Calculated properties

amorphous phase of InGaZnO4 (270 K/ps quench), O atom (bonded to 4 In and 1 Zn at 2.11 to 2.52 Å), pristine structure from quench run 8; LAK on r²SCAN geometries (remark: such values missed their lab check; a learned potential made the glass); NQCC C_Q for ¹⁷O 3.62 MHz
amorphous SiO2 with 4.1 OH per nm², Ga atom (bonded to 3 O of the surface) of the adsorbed product of the step O-H* + (O)2GaEt* → (O)3Ga* + C2H6 (earlier: GaEt3 binds at O-H and loses Et as C2H6, then the grafted group loses Et as C2H6 to another O-H), coverage 0.69 per nm²; r²SCAN ΔSCF on r²SCAN+rVV10 geometries (remark: its lab check passed, but had no case like this; one small patch, and a learned potential made the glass; the surface is metastable, as it has a lower form; its calibration, in a metal, may not carry over; the product may have lower forms); Ga 2p3/2 binding energy (referenced to the vacuum level of the adsorbate-free surface, calibrated to one measured line) 1125.26 eV
O/TiN(111) (1 ML in bulk-continuation N sites, 1/3 of the O present as OH), Cl atom (in Cl3Hf; bonded to Hf; one of 3 alike) of the adsorbed product of the step O-H* + HfCl4 → O-HfCl3* + HCl, θ = 1.08 nm⁻²; r²SCAN ΔSCF on r²SCAN+rVV10 geometries (remark: not checked against measurements; an idealized termination; the product may have lower forms); Cl 2p3/2 CLS vs. Hf-bonded Cl in gas-phase HfCl4 (WF of the adsorbate-free surface added) -4.08 eV; initial-state component of the Cl 2p3/2 binding energy shift with respect to Cl bound to Hf in gaseous HfCl4, vacuum-referenced by adding the adsorbate-free surface's work function -2.51 eV; final-state contribution to the Cl 2p3/2 core-level shift relative to Cl bonded to Hf in gas-phase HfCl4, with the work function of the adsorbate-free surface added -1.57 eV
gas-phase dissociative ionization e⁻ + AlPhCl → AlPh + Cl⁺ + 2 e⁻; CCSD(T)//ωB97X-D3(BJ) (remark: not checked against measurements); thermochemical threshold at 0 K 16.46 eV
Si2H6(ads) on clean Mo(110), 0.89 intact molecules per nm²; RPBE (remark: partly dissociated, with a bond stretched by over 18%; at best metastable, as a reacted form is lower in r2SCAN+rVV10); d_min(Si_ads-Mo_surf) 2.50 Å
bare C54-TiSi2(001), HfI4 adsorbed, 1.57 nm² cell; optB88-vdW//r²SCAN+rVV10 (remark: not checked against measurements; the slab has a lower form); molecular ΔE_ads (negative for binding) -4.53 eV
elementary step AlH(CH3)2F* + * → AlH(CH3)F* + CH3* on Al-terminated Al3Ti(110); RPBE//rev-vdW-DF2; forward activation barrier from the adsorbed reactant 0.58 eV
polar orthorhombic (Pca21) ZrO2 with Sn on 18.8% of the cation sites, zero stress, single Zr26Sn6O64 SQS, lowest-energy unconstrained switching path found, 32 f.u. reversed; HSE06 on r²SCAN+rVV10 geometries; theoretical band gap (at the transition state) 5.4 eV
bare Co(0001), C atom (bonded to 3 H and C) of intact adsorbed MeCHO, coverage 1.19 per nm²; RPBE ΔSCF on r²SCAN+rVV10 geometries; C 1s XPS peak position on a Fermi-referenced binding-energy scale calibrated with one measured line 284.56 eV
gas-phase dissociative ionization e⁻ + Sn(tBu) → Sn⁺ + tBu + 2 e⁻; r²SCAN-D4//ωB97X-D3(BJ) (remark: not checked against measurements); thermochemical threshold at 0 K 8.82 eV
otherwise hydrogen-terminated Si(001) 2x1 surface with rebonded SB-type steps, reaction BH3(g) → BH2* + H* (dissociative adsorption) at two neighbouring rebonded atoms at a step's foot (bare Si and bare Si), 4.73 nm² slab cell; r²SCAN+rVV10 (remark: this method missed its lab check on barriers; no saddle was found); activation barrier from the start of the path 0.00 eV
aluminum arsenide, H-for-As substitution (H_{As}); HSE (remark: a charge may not be stable); lowest stable charge state -2 e